Simulation summary

We ran rev-vdW-DF2//r²SCAN+rVV10 on the reaction O-H* + VOCl3 → O-VOCl2* + HCl (first ligand exchange) on hydroxylated α-Al2O3(0001) with 15.3 bridging OH/nm² (in-plane supercell area 1.37 nm²) (remark: r2SCAN+rVV10 missed its lab check on barriers; a higher saddle may lie on the way; the saddle covers only a later part of the step; the saddle covers only part of the step) and found that its barrier for the back reaction of the adsorbed products is 0.29 eV.

When a surface Hf atom (bonded to 6 O, and to O of the adsorbate; 0.9 Å below the adsorbate-free surface's top heavy atom; one of 2 alike) beside intact adsorbed CoCp(CO)2 on bare (-111) surface of monoclinic HfO2 (coverage 0.76 × 10¹⁴ cm⁻²) is calculated with r²SCAN on r²SCAN+rVV10 geometries (remark: less sure, as electrons probably drifted into a level that the hole pulls down), the final-state Bader charge of Hf, including the core-hole charge is 2.77 e.

We ran optB86b-vdW on an antiparallel bilayer of H-WTe2 midway between AbA BaB and AbA CbC stacking (registry given bottom first, anions in caps) (remark: not checked against measurements; sensitive to the choice of valence shells) and found that its energy difference ΔE with respect to the AbA BaB stacking order is 42.40 meV per unit cell and its spacing of the atomic planes bounding the van der Waals gap is 3.641 Å.

When a C atom (in a molecule with no bond to the surface; bonded to 2 H, N and C) of intact adsorbed (3-aminopropyl)triethoxysilane on β-Si3N4 (0001) with surface densities of 6.0 nm⁻² for NH2 and 6.0 nm⁻² for NH (coverage 0.67 × 10¹⁴ cm⁻²) is calculated with PBEsol ΔSCF on r²SCAN+rVV10 geometries (remark: not checked against measurements), the core-level C 1s binding-energy shift (relative to C bonded to 2 H, N and C in gaseous APTES) is -1.00 eV.

When an O atom (neighbours In at 2.05 Å (which has 5 O), In at 2.13 Å (4 O), In at 2.19 Å (5 O); 3.24 Å from the defect) at an O vacancy (charge 0; the missing O was bonded to 3 In and 1 Zn; nearest metals In at 2.0 Å, In at 2.1 Å, In at 2.5 Å, Zn at 2.8 Å and In at 3.0 Å) in amorphous In-Zn-O with In:Zn = 2:1 is calculated with HSE06 on r²SCAN geometries (remark: such values missed their lab check; a learned potential made the glass; it may ionize in a larger cell), the ¹⁷O quadrupolar coupling constant C_Q is 4.68 MHz and the EFG asymmetry parameter η is 0.40.

We ran HSE06 on r²SCAN+rVV10 geometries on a parallel heterobilayer of MgCl2 on GaS with AbbA CaB stacking (stacking written from the bottom layer up, anion sites capitalized, lattice mismatch fully accommodated by strain) (remark: not checked against measurements) and found that its theoretical electronic band gap is 3.20 eV.

When an O atom (neighbours Zn at 1.93 Å (which has 4 O), In at 2.08 Å (4 O), In at 2.10 Å (5 O); 2.38 Å from the defect) at an O vacancy holding two H (charge 0; as two H on metals; the missing O was bonded to 2 In and 1 Ga; nearest metals Ga at 1.8 Å, In at 2.1 Å, In at 2.5 Å, Ga at 3.0 Å and Zn at 3.0 Å) in amorphous indium gallium zinc oxide with an atomic ratio of In:Ga:Zn = 2:3:1 is calculated with r²SCAN (remark: such values missed their lab check; a learned potential made the glass), the ¹⁷O quadrupolar coupling constant C_Q is 4.72 MHz and the EFG asymmetry parameter η is 0.23.

We ran r²SCAN on brittle cleavage parallel to the (100) crystallographic plane of tetragonal TiAl in P4/mmm (L1_0 structure, cleaved at an interlayer spacing of 1.99 Å, mixed Ti-Al termination on both surfaces) (remark: r2SCAN probably overstates the clean faces' magnetism) and found that its maximum local magnetic moment at a rigid opening of 0.45 Å is 0.37 μ_B, its maximum local magnetic moment at a rigid opening of 0.6 Å is 0.38 μ_B, its maximum local magnetic moment at a rigid opening of 0.71 Å is 0.40 μ_B, its maximum local magnetic moment at a rigid opening of 0.8 Å is 0.64 μ_B, its maximum local magnetic moment at a rigid opening of 1.05 Å is 0.75 μ_B and its maximum local magnetic moment at a rigid opening of 1.4 Å is 0.80 μ_B.

We ran r²SCAN+rVV10 on 6-atom cobalt nucleus on α-cristobalite SiO2(101) bearing 4.9 single (non-geminal) silanols per nm² (remark: this method missed its lab check; reactions weren't searched for, so a lower one may exist) and found that its ΔE (surface-bond-breaking vs lowest-energy intact configuration) is -0.50 eV.

We ran LDA on cerium-doped Hf0.5Zr0.5O2, monoclinic P21/c polymorph, 12.5% cation-site doping (polar-phase (001) in-plane lattice, ε_∥ = -2%, this phase in its lowest-energy epitaxial orientation, single quasirandom Hf14Zr14Ce4O64 supercell) (remark: not checked against measurements; the monoclinic phase is strongly distorted) and found that its relative energy with respect to the ferroelectric Pca2_1 film is -3.5 meV per formula unit.

When cubic AlAs in F-43m (fully relaxed (110)[1-10] shear deformation) is calculated with r²SCAN, the strain along the plane normal under 42% shear is -9.2 %, the strain along the plane normal under 45.5% shear is -10.5 %, the strain along the plane normal under 49% shear is -11.8 % and the strain along the plane normal under 52.5% shear is -13.0 %.

We ran ωB97M-V//ωB97X-D3(BJ) on the Al(C2H4)(C2H5)2···OH product complex formed by gas-phase abstraction from Al(C2H5)3 by atomic oxygen (in the S = 1 spin state) (remark: not checked against measurements) and found that its enthalpy change from the free reactants at 298 K is -287.9 kJ/mol.

When the aqueous cleavage of the Zr-O bond of Zr(OSiH3)2(OH)-OSiH3 (a cluster model of a silicate of Zr) by acid hydrolysis with H3O⁺ (reactants plus 3 explicit H2O, etchant conc. 1 M, hydrolysis route) is calculated with ωB97M-V/SMD//B3LYP-D4 (remark: this method missed its lab check; the metal has fewer neighbors than in many solids, so may react far more easily than its film; the metal may hold too few waters; ωB97M-V's barriers on metals are below measured ones; forms with a further bridge, which can be much lower, were left out), the gas-phase electronic energy term in the Gibbs free energy barrier ΔG‡ at 25 °C is 62.5 kJ/mol, the implicit-solvent correction to the activation free energy at 25 °C is -7.6 kJ/mol, the contribution of the zero-point energy change to the free energy of activation at 25 °C is -8.6 kJ/mol, the thermal enthalpy contribution to ΔG‡ at 25 °C is 0.7 kJ/mol and the −TΔ‡S (25 °C) is -0.6 kJ/mol.

When Al interstitial migration in cubic Y2O3 (path: the lowest for long-range travel, charge +1) is calculated with r²SCAN (remark: a rival form or path lies close; not checked against measurements), the migration energy E_m at ΔV/V_0 = -1.5% (hydrostatic) is 1.019 eV, the migration energy E_m at ΔV/V_0 = +1.5% (hydrostatic) is 0.833 eV, the E_m at -2% biaxial (001) in-plane strain, most favourable orientation is 0.927 eV, the E_m at +2% biaxial (001) in-plane strain, most favourable orientation is 0.769 eV, the minimum hopping barrier among orientations at ε = -1% under uniaxial stress σ ∥ [110] is 0.931 eV and the minimum hopping barrier among orientations at ε = +1% under uniaxial stress σ ∥ [110] is 0.849 eV.

We ran r²SCAN+rVV10 on the etch step (*Ge)GeI3 → *GeI + GeI2(g) (GeI2 leaving; once the site has reacted with 2 HI) on dimerized Ge(100)-(2×1) with one terminal Ge-H bond per dimer atom (A_cell = 1.28 nm²) (remark: not checked against measurements; may include the relief of strain in an etched pit) and found that its ΔE_r with products still adsorbed is 0.29 eV.

We ran r²SCAN-D4//ωB97X-D3(BJ) on the gas-phase reaction Al(CH3)2F + HF → Al(CH3)F2 + CH4 and found that its ΔH_rxn at 298 K is -190.5 kJ/mol.

We ran r²SCAN with a full core hole on an O atom (of a hydroxyl; neighbours Ga at 1.89 Å (which has 4 O), Ga at 1.94 Å (4 O); H at 0.968 Å; 0.97 Å from the defect) at interstitial H (charge +1; as a hydroxyl; nearest metals Ga at 2.5 Å, Ga at 2.6 Å, Ga at 3.1 Å, Ga at 3.4 Å and Ga at 3.5 Å) in amorphous Ga-Zn-O with Ga:Zn = 5:1 (remark: such values missed their lab check; a learned potential made the glass) and found that its oxygen K-edge absorption threshold shift ΔE relative to the same atom in the absence of the defect is 3.08 eV and its O K-edge XAS centroid shift vs. the same atom in the defect-free structure is 1.19 eV.

We ran PBEsol on HSE06 geometries on Cr on Zr's site in monoclinic ZrO2 in P21/c (charge +1, spin 1/2, about C1 symmetry, nucleus: Zr with 7 O at 2.06 to 2.31 Å, 3.33 Å from the atom with the most spin) and found that its atomic spin population (Voronoi partitioning) is 0.005 electrons.

We ran HSE06-D3(BJ)//r²SCAN+rVV10 on the reaction Ti(CF3COO)3* + CF3COOH(g) → Ti(CF3COO)4* + H* (on O) at a top Ti atom (originally bonded to 5 O) on bare anatase TiO2(101) (1.55 nm² cell) (remark: not checked against measurements; a state may be metastable; the last uptake includes an O atom's return to its site) and found that its ΔE_rxn for the ligand-uptake step is -1.53 eV.

We ran r²SCAN on a Zn atom (neighbours O at 1.92, 2.09 and 2.27 Å; nearest metal Zn at 2.65 Å; 3.43 Å from the defect) with the most spin in its sphere at an O vacancy holding one H (charge 0; as H on metal; the missing O was bonded to 2 Ga and 1 Zn; nearest metals Ga at 1.9 Å, Ga at 2.0 Å, Zn at 3.4 Å, Ga at 3.7 Å and Ga at 3.7 Å) in amorphous Ga-Zn-O with Ga:Zn = 1:1 (remark: a learned potential made the glass; this form is never the stable one in HSE06) and found that its spin-up minus spin-down s-electron count in the atomic PAW sphere is 0.156 electrons, its p component of the local spin magnetization in the PAW sphere is 0.075 electrons and its local d spin magnetization in the PAW sphere is -0.011 electrons.

When GaP (F-43m) with C replacing 1.56% of the P atoms (3.9×10²⁰ cm⁻³) (neutral dopants on a regular lattice, r2SCAN cell of the dopant-free crystal, SOC off) is calculated with TASK on r²SCAN geometries (remark: not checked against measurements), the VBM position above E_F in the charged, jellium-compensated undoped cell with the same hole count is 0.145 eV.

When interstitial F near the interface of amorphous Al2O3 on amorphous InGaZn4O7 (3.7 Å into the amorphous Al2O3 from interface 1, bonded to 1 Al at charge +1, bonded to 2 Al at charge -1) is calculated with HISS (remark: one site in one model; includes a wider rearrangement of the stack; involves a charge at which the stack's own anions bond to each other; the defect moves or rebonds away from this site; its depth differs with its charge; the same calculation in HSE06 missed its lab check), the U_eff = E(q+1) + E(q−1) − 2E(q) at q = 0 is -0.83 eV.

When an ordered monolayer of the carboxylic acid C8H8O2 (R-COOH → RCOO* + H*, R = benzyl, H* on a surface anion) on bare monoclinic WO3(001) (1.84 molecules per nm², 1 per cell) is calculated with r²SCAN+rVV10 on rev-vdW-DF2 geometries (remark: not checked against measurements; protons moved, so the layer isn't quite the equation's product), the grafting energy per molecule from the vapour onto the ungrafted surface (favourable when negative) is -1.72 eV.

When vacancy-mediated migration of Hf in trigonal Ta2N in P-31m (occupying the Ta lattice site, associated with a missing Ta atom) is calculated with RPBE on r²SCAN geometries (remark: not checked against measurements; activation energies built on it missed their lab check), the barrier to migration parallel to the (001) plane is 3.49 eV, the upper-bound activation energy for migration in three dimensions is 4.20 eV and the E_saddle,max (solute hops) − E_min (solute–vacancy pair) is 3.48 eV.

We ran r²SCAN+rVV10 on one H2O molecule in GeS2 in non-crystalline form (static, min.-energy site, 1 cell, d(center–nearest atom) = 1.95 Å in pristine glass, min. contact d(O···Ge) = 1.94 Å) (remark: a learned potential made the glass; bonds of the glass change) and found that its 7th highest harmonic frequency from the guest-only partial Hessian is 420 1/cm, its 8th highest harmonic frequency from the guest-only partial Hessian is 310 1/cm and its 9th highest harmonic frequency from the guest-only partial Hessian is 210 1/cm.

When the surface reaction CH3CH2I(ads) → CH2CH2I(ads) + H(ads) on Cp-covered Ir(111) (1.9 Cp nm⁻²) (slab cell with a surface area of 1.61 nm²) is calculated with optB88-vdW//rev-vdW-DF2 (remark: the same calculation in rev-vdW-DF2 missed its lab check on clean surfaces' barriers; the layer has a lower arrangement that the search missed; the clean surface's cell may differ in width; further bonds break past the saddle), the coverage-induced shift of the transition-state energy from its clean-surface value, both relative to the gas phase is 0.25 eV.

We ran HSE06-D3(BJ)//r²SCAN+rVV10 on the reaction Zr(tfac)* + F* + Htfac(g) → Zr(tfac)2* + HF(g) (tfac = trifluoroacetylacetonate) at a top Zr atom (originally bonded to 6 F) on β-ZrF4(100) slab (1.54 nm² slab cell) (remark: not checked against measurements; a state may be metastable; crowded by its periodic images) and found that its ΔE_rxn for the ligand-uptake step is -0.04 eV.

When gaseous HfCl3(NHtBu) (name: (tert-butylamido)trichlorohafnium) is calculated with G0W0@ωB97X-D3(BJ)//ωB97X-D3(BJ) (remark: not checked against measurements), the ionization energy of occupied level 13, counted from the highest, degenerate levels grouped is 15.8 eV, the ionization energy of occupied level 14, counted from the highest, degenerate levels grouped is 15.9 eV, the ionization energy of occupied level 15, counted from the highest, degenerate levels grouped is 16.6 eV, the ionization energy of occupied level 16, counted from the highest, degenerate levels grouped is 18.9 eV, the ionization energy of occupied level 17, counted from the highest, degenerate levels grouped is 22.8 eV and the ionization energy of occupied level 18, counted from the highest, degenerate levels grouped is 24.4 eV.

We ran r²SCAN+rVV10 on r²SCAN geometries on the recoil ejection of MgF3 from the surface of fluorinated MgO(111), with 13.1 bridging F per nm² (whole-group outward normal kick of MgF3 (shared ligands counted), surface bonds 3 Mg-O + 6 F-Mg, Mg depth 0.96 Å below the highest atom, 0.91 nm² cell at 0 K) (remark: not checked against measurements) and found that its frozen-fragment dissociation energy for loss of neutral MgF3 is 15.35 eV.

When a C dangling bond (backed by three Si, a C adatom over a second-layer C) with added SH near the interface of SiO2 on the polar faces of 4H-SiC (0.4 Å into a-SiO2 from interface 1, SiO2/4H-SiC(0001) (Si face)) is calculated with HSE06 (remark: one site in one model; shallow levels aren't counted; a lower structure may be missing; the passivant also bonds to other atoms; the defect moves or rebonds away from this site; a nearby site is lower; a lower state of another sort isn't counted; its depth differs with its charge), the stable charge state q at E_F = E_V (4H-SiC) is 2 e and the stable charge state at the CBM of 4H-SiC is 0.00 e.

When Si–Ge bond cleavage in SiF3-Ge(GeH3)3 (a cluster model of SiGe) by HF2⁻ in aqueous solution (3 extra explicit H2O, [etchant] = 1 M, associative pathway) is calculated with ωB97M-V/SMD//B3LYP-D4 (remark: this method missed its lab check; no saddle was found, so a constrained structure stands in for it), the Gibbs free energy change at 25 °C from the separated reactants to transition state 1 (Si-F bond-forming step) is 31.1 kJ/mol.

When the reaction P=O + H2 → P(H)-OH of one molecule with one P=O bond in phosphosilicate glass with one P to eight Si (modelled as Si32P4O74) (mean over 3 typical bonds) is calculated with r²SCAN on r²SCAN+rVV10 geometries (remark: barely checked against measurements; the glass is a bond-switching model; probably about 0.2 eV too low, to judge by coupled cluster on molecules), the E_TS (vs. free gas + empty glass) is 2.28 eV and the activation energy E_a from the lowest-energy pre-reaction state at the bond is 2.31 eV.